{"formula": "the gas-phase dissociative ionization e⁻ + HONO → N(OH)⁺ + O + 2 e⁻", "case": "parent molecule: nitrous acid", "xc": "r²SCAN-D4//ωB97X-D3(BJ)", "thermochemical threshold Eth(0 K) [eV]": 15.35}
{"formula": "electron-impact cracking of AlH(NH2) gas to Al(NH2)⁺ + H + 2e⁻", "xc": "ωB97M-V//ωB97X-D3(BJ)", "remark": "not checked against measurements", "thermochemical threshold Eth(0 K) [eV]": 10.09}
{"formula": "the gas-phase dissociative ionization e⁻ + IrF2Cl → IrF2 + Cl⁺ + 2 e⁻", "xc": "PBE0-D3(BJ)//ωB97X-D3(BJ)", "remark": "not checked against measurements", "thermochemical threshold Eth(0 K) [eV]": 15.58}
{"formula": "gas-phase dissociative electron attachment e⁻ + IrMe(CO)4 → Ir(CO)4 + CH3⁻", "xc": "PBE0-D3(BJ)//ωB97X-D3(BJ)", "remark": "not checked against measurements", "thermochemical threshold Eth(0 K) [eV]": 2.28}
{"formula": "gas-phase negative ion formation via e⁻ + SnHI3 → SnI3 + H⁻", "xc": "ωB97M-V//ωB97X-D3(BJ)", "remark": "not checked against measurements", "thermochemical threshold Eth(0 K) [eV]": 1.93}
{"formula": "loss of H⁻ on electron attachment to an isolated CF3CH=CF2 molecule to leave neutral CF3CCF2", "case": "parent molecule: 1,1,3,3,3-pentafluoropropene", "xc": "PBE0-D3(BJ)//ωB97X-D3(BJ)", "remark": "not checked against measurements", "thermochemical threshold Eth(0 K) [eV]": 4.31}
{"formula": "gas-phase ion-pair formation e⁻ + AlCl2(StBu) → AlCl(StBu)⁺ (rearranged) + Cl⁻ + e⁻", "xc": "r²SCAN-D4//ωB97X-D3(BJ)", "remark": "not checked against measurements", "thermochemical threshold Eth(0 K) [eV]": 8.01}
{"formula": "gas-phase dissociative ionization e⁻ + Rh(allyl)(CO) → Rh(CO)⁺ + allyl + 2 e⁻", "xc": "ωB97M-V//ωB97X-D3(BJ)", "remark": "not checked against measurements; unsure, as CCSD(T) disagrees", "thermochemical threshold Eth(0 K) [eV]": 10.39}
{"formula": "dissociative electron ionisation of isolated V(OH) (products: V⁺, OH, 2 e⁻)", "xc": "PBE0-D3(BJ)//ωB97X-D3(BJ)", "remark": "not checked against measurements", "thermochemical threshold Eth(0 K) [eV]": 11.08}
{"formula": "gas-phase dissociative electron attachment e⁻ + AlH3(SMe2) → AlH2(SMe2) + H⁻", "xc": "ωB97M-V//ωB97X-D3(BJ)", "remark": "not checked against measurements", "thermochemical threshold Eth(0 K) [eV]": 2.98}
{"formula": "gas-phase negative ion formation via e⁻ + GeCl2Br2 → GeClBr2 + Cl⁻", "xc": "B2GP-PLYP-D3(BJ)//ωB97X-D3(BJ)", "remark": "not checked against measurements", "thermochemical threshold Eth(0 K) [eV]": 0.16}
{"formula": "gas-phase dissociative ionization e⁻ + SiMe2(NHtBu) → SiMe2 + NHtBu⁺ (rearranged) + 2 e⁻", "xc": "PBE0-D3(BJ)//ωB97X-D3(BJ)", "remark": "not checked against measurements", "thermochemical threshold Eth(0 K) [eV]": 8.20}
{"formula": "electron-impact cracking of HfOCl gas to HfO⁺ + Cl + 2e⁻", "xc": "r²SCAN-D4//ωB97X-D3(BJ)", "remark": "not checked against measurements", "thermochemical threshold Eth(0 K) [eV]": 12.37}
{"formula": "gas-phase dissociative electron attachment e⁻ + TiMe4 → TiMe3⁻ + CH3", "xc": "ωB97M-V//ωB97X-D3(BJ)", "remark": "not checked against measurements; a ground state's spin is unsure", "thermochemical threshold Eth(0 K) [eV]": 2.08}
{"formula": "gas-phase dissociative electron attachment e⁻ + GeCl4(NMe3) → GeCl3(NMe3)⁻ (as loosely held pieces) + Cl", "xc": "PBE0-D3(BJ)//ωB97X-D3(BJ)", "remark": "not checked against measurements", "thermochemical threshold Eth(0 K) [eV]": 0.01}
{"formula": "the gas-phase dissociative ionization e⁻ + SiH2(NHtBu)2 → SiH(NHtBu)2 + H⁺ + 2 e⁻", "xc": "PBE0-D3(BJ)//ωB97X-D3(BJ)", "remark": "not checked against measurements", "thermochemical threshold Eth(0 K) [eV]": 17.39}
{"formula": "gas-phase dissociative electron attachment e⁻ + SiMe3(OCH2CF3) → SiMe3⁻ + OCH2CF3", "xc": "PBE0-D3(BJ)//ωB97X-D3(BJ)", "remark": "not checked against measurements", "thermochemical threshold Eth(0 K) [eV]": 4.13}
{"formula": "the gas-phase dissociative electron attachment e⁻ + BH2(CF3) → BH2⁻ + CF3", "xc": "PBE0-D3(BJ)//ωB97X-D3(BJ)", "remark": "not checked against measurements; a ground state's spin is unsure", "thermochemical threshold Eth(0 K) [eV]": 3.82}
{"formula": "DEA reaction of an isolated Mo(C2H4) molecule yielding Mo⁻ and neutral C2H4", "xc": "CCSD(T)//ωB97X-D3(BJ)", "remark": "not checked against measurements", "thermochemical threshold Eth(0 K) [eV]": 0.02}
{"formula": "the gas-phase ion-pair formation e⁻ + Y(OH)3 → Y(OH)2⁺ + OH⁻ + e⁻", "xc": "CCSD(T)//ωB97X-D3(BJ)", "remark": "not checked against measurements", "thermochemical threshold Eth(0 K) [eV]": 9.27}
{"formula": "gas-phase electron-impact dissociative ionization Rh(SiH3)(CO)2 + e⁻ → CO⁺ + Rh(SiH3)(CO) + 2e⁻", "xc": "CCSD(T)//ωB97X-D3(BJ)", "remark": "not checked against measurements", "thermochemical threshold Eth(0 K) [eV]": 15.50}
{"formula": "the gas-phase dissociative electron attachment e⁻ + SiH(OMe)3 → Si(OMe)3 + H⁻", "xc": "CCSD(T)//ωB97X-D3(BJ)", "remark": "not checked against measurements", "thermochemical threshold Eth(0 K) [eV]": 3.43}
{"formula": "dipolar dissociation (DD) channel e⁻ + SbI3 → I⁻ + [SbI2]⁺ + e⁻ (gas phase)", "xc": "r²SCAN-D4//ωB97X-D3(BJ)", "remark": "not checked against measurements", "thermochemical threshold Eth(0 K) [eV]": 6.80}
{"formula": "gas-phase dissociative electron attachment e⁻ + isoprene → CH2CHC(CH2)2 + H⁻", "case": "parent molecule: 2-methyl-1,3-butadiene", "xc": "CCSD(T)//ωB97X-D3(BJ)", "remark": "not checked against measurements", "thermochemical threshold Eth(0 K) [eV]": 3.14}